Within DFT (r2SCAN), the (011) surface of SrTcO3 (Pnma) is found to have an E_surf of 1.73 J/m^2.
Within r2SCAN+U, a (100)-oriented surface of Cr1 O4 W1 (P2₁/c, monoclinic) is found to have an E_surf of 1.63 J/m^2.
The (101) surface of Mg2TiSnAs4 (I-42m) was studied in r2SCAN+rVV10, where its E_surf equals 0.85 J/m^2.
A (001)-oriented surface of As2 Hf3 (Pnma, orthorhombic) was studied in DFT (r2SCAN), where its E_surf equals 1.62 J/m^2.
Within DFT (r2SCAN), a (151)-oriented surface of Al1 Pt8 (Cmmm, orthorhombic) is found to have an E_surf of 1.80 J/m^2.
Within r2SCAN+rVV10, a (001)-oriented surface of Ge1 Hg10 S8 Se4 Tc1 (P1, triclinic) (remark: perhaps lowered by a distortion) is found to have an E_surf of 0.19 J/m^2.
A (011)-oriented surface of Ca1 O6 Sr2 W1 (P2₁/c, monoclinic) was studied in DFT (r2SCAN) (remark: perhaps lowered by a distortion), where its E_surf equals 1.24 J/m^2.
Within DFT (r2SCAN), a (100)-oriented surface of Co5 Ge1 Pt4 (P4/m, tetragonal) is found to have an E_surf of 1.84 J/m^2.
A (001)-oriented surface of N6 Sc1 Ti4 (Cmcm, orthorhombic) was studied in DFT (r2SCAN), where its E_surf equals 1.71 J/m^2.
Within r2SCAN+rVV10, a (100)-oriented surface of Ir2 S3 Si1 (Pc, monoclinic) is found to have an E_surf of 1.31 J/m^2.
A (210)-oriented surface of Cl4 Cs2 Mg1 (Pnma, orthorhombic) was studied in r2SCAN+rVV10, where its E_surf equals 0.22 J/m^2.
Within DFT (r2SCAN), a (102)-oriented surface of Au4 Hf3 Sn4 (I4̄2m, tetragonal) is found to have an E_surf of 1.38 J/m^2.